Calculated properties

## dehydrated a-SiO₂ (1.4 free OH nm⁻², strained and exposed Si), reaction AsH3 → AsH2* + H* (with the H going to the surface's O, opening one of the surface's Si-O bonds), 10 Pa gas pressure, 1.45 nm² cell
transition-state theory on ωB97M-V//r2SCAN+rVV10 results
remark: r2SCAN+rVV10 missed its lab check on sticking probabilities; one patch of a glass that a learned potential made; the slab has a lower form
log10 of the site-normalised net rate (s⁻¹) at 150 °C, parallel reactions not considered: -9.6
log10 of the site-normalised net rate (s⁻¹) at 250 °C, parallel reactions not considered: -7.5
log10 of the site-normalised net rate (s⁻¹) at 350 °C, parallel reactions not considered: -6.0
log10 of the site-normalised net rate (s⁻¹) at 450 °C, parallel reactions not considered: -5.0

## a-Si₃N₄ slab terminated by NH₂ (4.3 nm⁻²) and NH (4.3 nm⁻²), reaction RuO4 → RuO4* (in which the surface's Si-N bond parts) at a full inhibitor layer of acetic acid (bound by AcOH + NH2* → C2H3O2* + NH3; 4.3 per nm²), 10 Pa gas pressure, 1.16 nm² cell
transition-state theory on r2SCAN+rVV10 results
remark: not checked against measurements; from a constrained structure, not a true saddle; its edge-sharing tetrahedra may be unusually reactive; its electronic state is in doubt; one patch of a glass that a learned potential made; the final products' energy is unknown; the slab has a lower form; with estimated vibrations
log10 of the site-normalised net rate (s⁻¹) at 150 °C, parallel reactions not considered: -41.8
log10 of the site-normalised net rate (s⁻¹) at 250 °C, parallel reactions not considered: -33.6
log10 of the site-normalised net rate (s⁻¹) at 350 °C, parallel reactions not considered: -28.1

## W(110) (clean surface), reaction [CHO2]* + MoCl5 → Cl* + [CHO2]MoCl4* at a full inhibitor layer of HCOOH (bound by HCOOH → CHO2* + ½ H2; 7.4 per nm²), less one molecule per cell,, 10 Pa gas pressure, 1.48 nm² cell
transition-state theory on optB88-vdW//r2SCAN+rVV10 results
remark: not checked against measurements; the product can fall back, so it assumes a further step that takes 1 s; with estimated vibrations
log10 of the site-normalised net rate (s⁻¹) at 250 °C, parallel reactions not considered: -3.0
log10 of the site-normalised net rate (s⁻¹) at 400 °C, parallel reactions not considered: -2.9
log10 of the site-normalised net rate (s⁻¹) at 550 °C, parallel reactions not considered: -4.9

## a-Al₂O₃ with an OH site density of 7.2 sites/nm², reaction Ru(tmm)(CO)3 → Ru(tmm)(CO)2* + CO (Ru(tmm)(CO)3 = tricarbonyl(trimethylenemethane)ruthenium) at a full inhibitor layer of acetylacetone (enol) (bound by Hacac + OH* → C5H7O2* + H2O; 3.6 per nm²), 10 Pa gas pressure, 1.11 nm² cell
transition-state theory on ωB97M-V//r2SCAN+rVV10 results
remark: not checked against measurements; a higher saddle may lie on the way; a surface atom is drawn up, over an unknown barrier; an unconfirmed saddle; one patch of a glass that a learned potential made; the slab has a lower form; with estimated vibrations
log10 of the site-normalised net rate (s⁻¹) at 150 °C, parallel reactions not considered: -23.3
log10 of the site-normalised net rate (s⁻¹) at 250 °C, parallel reactions not considered: -18.9
log10 of the site-normalised net rate (s⁻¹) at 350 °C, parallel reactions not considered: -15.9

## clean TiN(100), reaction [C4H9O3P]H* + MoCl5 → [C4H9O3P]MoCl4* + HCl at a full inhibitor layer of butylphosphonic acid (bound by BuPO3H2 → PC4H10O3* + ½ H2; 5.6 per nm²), less one molecule per cell,, 10 Pa gas pressure, 1.78 nm² cell
transition-state theory on rev-vdW-DF2//r2SCAN+rVV10 results
remark: not checked against measurements; an unconfirmed saddle; each molecule is taken to wait as the bound ion; other bonds change too; the adsorbed precursor is ionized, so this holds only at about one per cell; the separated products may be too high; with estimated vibrations
log10 of the site-normalised net rate (s⁻¹) at 250 °C, parallel reactions not considered: -3.7
log10 of the site-normalised net rate (s⁻¹) at 400 °C, parallel reactions not considered: -3.4
log10 of the site-normalised net rate (s⁻¹) at 550 °C, parallel reactions not considered: -3.2

## Cu(111) (clean surface), reaction Hf(NMe2)4 → C8H23HfN4* + H* (by C-H scission; Hf(NMe2)4 = tetrakis(dimethylamido)hafnium) at a full inhibitor layer of HCOOH (bound by HCOOH → CHO2* + ½ H2; 6.7 per nm²), less one molecule per cell,, 10 Pa gas pressure, 1.48 nm² cell
transition-state theory on optB88-vdW//r2SCAN+rVV10 results
remark: not checked against measurements; an unconfirmed saddle; assumes that the H is carried off; the inhibitors move aside, over an unknown barrier; with estimated vibrations
log10 of the site-normalised net rate (s⁻¹) at 150 °C, parallel reactions not considered: 4.1
log10 of the site-normalised net rate (s⁻¹) at 250 °C, parallel reactions not considered: 4.1
log10 of the site-normalised net rate (s⁻¹) at 350 °C, parallel reactions not considered: 4.0

## a-HfO₂ with an OH site density of 6.7 sites/nm², reaction O-H* + HfCpCl3 → O-Hf(C5H5)Cl2* + HCl (HfCpCl3 = trichloro(cyclopentadienyl)hafnium) at a full inhibitor layer of (dimethylamino)trimethylsilane (bound by SiMe3(NMe2) + H* → SiC3H9* + C2H7N; 2.5 per nm²), 10 Pa gas pressure, 1.19 nm² cell
transition-state theory on optB88-vdW//r2SCAN+rVV10 results
remark: not checked against measurements; from a constrained structure, not a true saddle; one patch of a glass that a learned potential made; with estimated vibrations
log10 of the site-normalised net rate (s⁻¹) at 150 °C, parallel reactions not considered: -10.0
log10 of the site-normalised net rate (s⁻¹) at 250 °C, parallel reactions not considered: -8.7
log10 of the site-normalised net rate (s⁻¹) at 350 °C, parallel reactions not considered: -7.7

## Ru(0001) (clean surface), reaction HfCl4 → HfCl3* + Cl* at a full inhibitor layer of trimethylamine (bound by NMe3 → C3H8N* + ½ H2; 3.2 per nm²), less one molecule per cell,, 10 Pa gas pressure, 1.57 nm² cell
transition-state theory on optB88-vdW//r2SCAN+rVV10 results
remark: not checked against measurements; the product can fall back, so it assumes a further step that takes 1 s; with estimated vibrations
log10 of the site-normalised net rate (s⁻¹) at 150 °C, parallel reactions not considered: -1.8
log10 of the site-normalised net rate (s⁻¹) at 250 °C, parallel reactions not considered: -1.4
log10 of the site-normalised net rate (s⁻¹) at 350 °C, parallel reactions not considered: -1.1